Calculated properties

Within a mean-field microkinetic model on rev-vdW-DF2 (worse than guessing on published processes), thermal ALD of Ni on Ni(111) from Ni(tmeda)Cl2, then AlH3(N(CH3)3) (doses: 10 Pa for 2 s then 100 Pa for 10 s, with 5 s purges, tmeda: tetramethylethylenediamine) (remark: this model missed its lab check; the model has no sink for the precursor's carbon, so any that stays limits growth; by-products leave only because the model's crowding weakens their binding; the cycles deposit an excess of the co-reactant's metal, off the film's composition, with solid AlN favoured; the co-reactant alone keeps depositing its own metal) is found to have a net Ni growth per cycle (300 °C) of 4.5 atoms/nm².